DFT results

Formula; Symmetry; Method; Result
titanium(III) oxychloride; Pmmn; vdW-DF2; spin contribution to the Ti magnetic moment 0.64 μ_B
η-carbide-type Ti4Ni2O; -; vdW-DF2; "spin contribution to the Ti magnetic moment 0.16 μ_B; spin contribution to the Ni magnetic moment 0.09 μ_B"
C14 TiMn2; -; vdW-DF2; "spin contribution to the Ti magnetic moment 0.07 μ_B; spin contribution to the Mn magnetic moment 0.60 μ_B"
beta-Ti3Au; Pm-3n; HSE06+D3; spin contribution to the Ti magnetic moment 0.46 μ_B
Magnéli phase tetratitanium heptoxide; -; LDA; spin contribution to the Ti magnetic moment 0.00 μ_B
gamma-TiAl; P4/mmm; RPBE; spin contribution to the Ti magnetic moment 0.00 μ_B
CdI2-type titanium dichloride; -; r2SCAN+rVV10; spin contribution to the Ti magnetic moment 1.40 μ_B
Ti2Ga; P63/mmc; HSE06; spin contribution to the Ti magnetic moment 1.36 μ_B
B2 nickel titanium; Pm-3m; r2SCAN+rVV10; "spin contribution to the Ti magnetic moment 0.00 μ_B; spin contribution to the Ni magnetic moment 0.00 μ_B"
B2 TiFe; -; r2SCAN+D4; "spin contribution to the Ti magnetic moment 0.00 μ_B; spin contribution to the Fe magnetic moment 0.00 μ_B"